{"formula": "Ge3As2Se6", "sg": "R-3m", "xc": "HSE06+D3", "formation energy [eV per atom]": -0.16}
{"formula": "Ba3Ti3O8", "sg": "C2/m, No. 12", "case": "neutral missing O atom (VO)", "xc": "r²SCAN", "change of the net moment by a vacancy [μB]": -1.7}
{"formula": "La2Ni3Ga5", "sg": "Ibam, No. 72", "xc": "r²SCAN", "shear modulus [GPa]": 48, "Young's modulus [GPa]": 125}
{"formula": "Pd7WSe16", "sg": "R-3", "xc": "r2SCAN+rVV10", "formation energy [eV per atom]": -0.28}
{"formula": "V12Ga3Ge", "sg": "Pmmm, No. 47", "case": "(114) facet", "xc": "r²SCAN", "surface energy [J/m²]": 2.19}
{"formula": "USc2Ni9", "sg": "R-3m", "xc": "r²SCAN", "bulk modulus [GPa]": 165}
{"formula": "MnNi5", "sg": "Cmmm, No. 65", "xc": "r²SCAN", "energy of the cheapest swap of two unlike atoms [eV]": 0.54}
{"formula": "Y8FeNi7Bi8", "sg": "F-43m, No. 216", "xc": "r²SCAN", "density [g/cm³]": 8.73, "energy above competing phases [meV/atom]": 92, "cohesive energy [eV/atom]": 4.37, "states at Fermi level [per eV per atom]": 0.05}
{"formula": "KSrFe4As4", "sg": "P4/mmm", "xc": "r²SCAN", "volume [Å³ per atom]": 20.8}
{"formula": "In12Sb(PF6)11F6", "sg": "P-3m1, No. 164", "xc": "HSE06", "calculated band gap [eV]": 4.92}
{"formula": "BiNb2O6", "sg": "C2/m, No. 12", "case": "neutral missing O atom (VO), oxygen chemical potential at its upper limit", "xc": "r²SCAN", "formation energy [eV]": 2.81}
{"formula": "Mg3Rh2Cd3", "sg": "R3m", "case": "(01-12) surface", "xc": "r²SCAN", "surface energy [J/m²]": 1.01}
{"formula": "CuSbSe", "sg": "Pmn21, No. 31", "case": "(110) facet", "xc": "r²SCAN", "adsorption energy of H by r2SCAN [eV]": 0.30}
{"formula": "L21 Co2ZrAl", "xc": "r²SCAN", "energy of the cheapest swap of two unlike atoms [eV]": 2.13}
{"formula": "MnSn2I6", "sg": "C2/m, No. 12", "xc": "optB88-vdW", "volume [Å³ per atom]": 35.9}
{"formula": "tetradymite Bi2Te2S", "xc": "HSE06 with spin-orbit coupling", "band gap by HSE06 with spin-orbit coupling [eV]": 0.33, "inversion energy by HSE06 (negative if inverted) [eV]": -0.38}